Within r²SCAN+rVV10//rev-vdW-DF2, scission of SiOCH₃* into CH₃O* and Si* on an Si-terminated NbSi₂(10-12) surface (remark: not checked against measurements) is found to have a reaction energy (each species adsorbed separately) of -0.12 eV.
the step in which adsorbed CH₂C(O)CHCHCHC and adsorbed O react to give adsorbed CH₂C(O)CCHCHC and adsorbed OH on Rh(211) was studied in r²SCAN+rVV10//rev-vdW-DF2 (remark: not checked against measurements; the slab's lower magnetic state isn't used), where its reaction energy (each species adsorbed separately) equals -0.41 eV.
Within r²SCAN+rVV10//rev-vdW-DF2, the reaction RhCl3* + Si* → RhCl2* + SiCl* on Si-terminated MnP-type RhSi(011) (axes b < a < c) (remark: this method puts whole depositions too far uphill) is found to have a reaction energy (each species adsorbed separately) of -0.53 eV.
Within optB88-vdW//rev-vdW-DF2, the surface reaction HI_ads → H_ads + I_ads on the Si termination of IrSi(011) (cell parameters b < a < c) (remark: not checked against measurements) is found to have a reaction energy (each species adsorbed separately) of -1.33 eV.
The reaction O-H* + MoOF4 → O-MoOF3* + HF on a-SiO₂ with a surface OH coverage of 4.1 per nm² (A = 1.45 nm² per cell) was studied in ωB97M-V//r²SCAN+rVV10 (remark: not checked against measurements; one patch of a glass that a learned potential made; the slab has a lower form), where its reaction energy (from the separated reactants to the adsorbed products) equals -0.73 eV, its reaction energy (from the separated reactants to the separated products) equals -0.55 eV and its desorption energy of the gaseous product equals 0.18 eV.
Within rev-vdW-DF2, the reaction H2* → 2 H* on Si-terminated tetragonal MoSi2(112) precovered with 14.5 O per nm² (in-plane cell area 1.24 nm²) (remark: not checked against measurements; the surface itself rearranges; the layer has a lower arrangement that the search missed; may include a further rebuilding of the surface) is found to have a reaction energy (each species adsorbed separately) of -1.08 eV.
Within r²SCAN+rVV10//rev-vdW-DF2, cyclo[CH(O)CH₂CHCHCHCHCH₂CH]* + O* → cyclo[C(O)CH₂CHCHCHCHCH₂CH]* + OH* on Cu(111) (remark: not checked against measurements) is found to have a reaction energy (each species adsorbed separately) of -0.96 eV.
Within r²SCAN+rVV10, the reaction PH2C(CH3)3(g) → PH2* + C(CH3)3* (dissociative adsorption) at two bonded surface atoms (bare Si and bare Si) on Si(110) with H termination away from the reaction site (A = 1.25 nm² per surface cell) (remark: not checked against measurements) is found to have a reaction energy (from the separated reactants to the product) of -2.04 eV.
The reaction Mo(CO)6 → Mo(CO)5* + CO on amorphous Si₃N₄ surface with 4.3 NH₂ nm⁻² and 4.3 NH nm⁻² (A = 1.16 nm² per cell) was studied in ωB97M-V//r²SCAN+rVV10 (remark: not checked against measurements; its edge-sharing tetrahedra may be unusually reactive; one patch of a glass that a learned potential made; the slab has a lower form), where its reaction energy (from the separated reactants to the adsorbed products) equals -0.51 eV, its reaction energy (from the separated reactants to the separated products) equals -0.19 eV and its desorption energy of the gaseous product equals 0.32 eV.
Within optB88-vdW//rev-vdW-DF2, the step in which adsorbed WHOF₃ and adsorbed H react to give adsorbed WOF₃ and adsorbed H₂ on W(110) (remark: this method puts whole depositions too far uphill) is found to have a reaction energy (each species adsorbed separately) of 0.05 eV.
Within optB88-vdW//r²SCAN+rVV10, the reaction [C5H7O2]* + Hf(MeCp)2Me(OMe) → Me* + [C5H7O2]Hf(MeCp)2(OMe)* (Hf(MeCp)2Me(OMe) = methoxo(methyl)bis(methylcyclopentadienyl)hafnium) at a full inhibitor layer of acetylacetone (enol) (bound by Hacac + OH* → C5H7O2* + H2O; 3.3 per nm²) on amorphous HfO2 with 6.7 OH per nm² (1.19 nm² cell) (remark: not checked against measurements; a product has no bond to the surface, and might desorb; one patch of a glass that a learned potential made) is found to have a reaction energy (from the separated reactants to the adsorbed products) of -0.22 eV.
Within optB88-vdW//rev-vdW-DF2, C₂H₂_ads → CHC_ads + H_ads on silicon-terminated tetragonal WSi₂(112) (remark: not checked against measurements) is found to have a reaction energy (each species adsorbed separately) of -0.41 eV.
The reaction N-GaMe2* + H → N-GaMe* + CH4 (ligand's removal by a hydrogen atom; following N-H* + GaMe3 → N-GaMe2* + CH4; the grafted Ga is bonded to one N and one NH2 of the surface) on GaN(10-10) surface with every top-layer Ga capped by one NH₂ and every top-layer N capped by one H (A = 0.99 nm² per surface cell) was studied in r²SCAN+rVV10 (remark: not checked against measurements), where its reaction energy (from the separated reactants to the separated products) equals -1.32 eV, its reaction energy (from the separated reactants to the separated products, at the best site found) equals -1.37 eV, its reaction energy (from the separated reactants to the adsorbed products, before desorption) equals -1.49 eV and its desorption energy of the gaseous product equals 0.16 eV.
The reaction O-H* + MoO2Cl2 → O-MoO2Cl* + HCl at a full inhibitor layer of 3-hexyne (bound by hexyne + H* → C6H11*; 2.7 per nm²), less one molecule per cell, on amorphous TiO2 with 4.1 OH per nm² (1.46 nm² cell) was studied in r²SCAN+rVV10 (remark: not checked against measurements; one patch of a glass that a learned potential made; the separated products may be too high), where its reaction energy (from the separated reactants to the separated products) equals -0.45 eV.
The reaction Si-O + H2O → Si-OH + H-O of one molecule with one Si-O bond in organosilicate glass (SiCOH) with two methyl groups to three Si (modelled as Si27C18O45H54) (lowest found in a search over such bonds) was studied in PBE0-D3(BJ) on r²SCAN+rVV10 geometries (remark: the same calculation in r2SCAN+rVV10 missed its lab check on reaction energies; the glass is a bond-switching model), where its reaction energy (from the free gas and the empty glass, negative if favourable) equals -0.41 eV.
Within rev-vdW-DF2, dissociation of adsorbed CH₃CHCHC into CH₂CHCHC* and H* on Si-terminated C54 TiSi₂(111) (remark: not checked against measurements; the surface itself rearranges) is found to have a reaction energy (each species adsorbed separately) of 0.13 eV.
Within r²SCAN+rVV10//rev-vdW-DF2, cyclo[CCHCH(O)CHCH]* + O* → cyclo[CCCH(O)CHCH]* + OH* on Mo(321) (remark: not checked against measurements) is found to have a reaction energy (each species adsorbed separately) of -0.07 eV.
Within optB88-vdW//rev-vdW-DF2, the reaction Co(tmeda)Cl2* → Co(CH3N(CH2)CH2CH2N(CH3)CH3)Cl2* + H* on Co/Si-terminated CoSi(100) (tmeda: tetramethylethylenediamine) (remark: this method puts whole depositions too far uphill) is found to have a reaction energy (each species adsorbed separately) of 0.53 eV.
Within optB88-vdW//rev-vdW-DF2, the reaction Ru(Me-amd)2(CO)2* → Ru(CH3NC(CH3)NCH2)(Me-amd)(CO)2* + H* on Ru(0001) (Me-amd: N,N'-dimethylacetamidinate) (remark: this method puts whole depositions too far uphill) is found to have a reaction energy (each species adsorbed separately) of -1.51 eV.
Within r²SCAN+rVV10, the reaction O-H* + SnI4 → O-SnI3* + HI (first ligand exchange) on hydroxylated rutile SnO2(110), with 4.7 terminal OH and 4.7 bridging OH per nm² (1.29 nm² cell) (remark: not checked against measurements; other bonds change too; sensitive to the slab's thickness) is found to have a reaction energy (from the separated reactants to the separated products) of 0.32 eV and a reaction energy (from the separated reactants to the adsorbed products, before desorption) of 0.50 eV.
Ni–ligand bond scission in Ni(CH₃C(O)CHC(CH₂)O)(acac)* yielding Ni(acac)* + CH₃C(O)CHC(CH₂)O* on Ni(111) (acac: acetylacetonate) was studied in optB88-vdW//rev-vdW-DF2 (remark: this method puts whole depositions too far uphill), where its reaction energy (each species adsorbed separately) equals 0.54 eV.
The reaction O-H* + RuCpEt(CO)2 → O-Ru(C5H5)(CO)2* + C2H6 (RuCpEt(CO)2 = dicarbonyl(cyclopentadienyl)(ethyl)ruthenium) on m-ZrO₂(-111) hydroxylated with 4.5 bridging OH nm⁻² (A = 1.33 nm² per cell) was studied in ωB97M-V//r²SCAN+rVV10 (remark: not checked against measurements), where its reaction energy (from the separated reactants to the adsorbed products) equals -1.18 eV, its reaction energy (from the separated reactants to the separated products) equals -0.86 eV and its desorption energy of the gaseous product equals 0.32 eV.
the reaction Ti(N(CH3)2)2(CH3)Cl* + H* → Ti(N(CH3)2)2Cl* + CH4* on Al-terminated Al3Ti(110) was studied in r²SCAN+rVV10//rev-vdW-DF2 (remark: this method puts whole depositions too far uphill), where its reaction energy (each species adsorbed separately) equals -0.54 eV.
Within r²SCAN+rVV10//rev-vdW-DF2, the reaction Pt(cyclo[C(CH2)CHCHCHCH])* → Pt* + cyclo[C(CH2)CHCHCHCH]* on Si-terminated PtSi(011) (axes b < a < c) (remark: this method puts whole depositions too far uphill) is found to have a reaction energy (each species adsorbed separately) of 0.54 eV.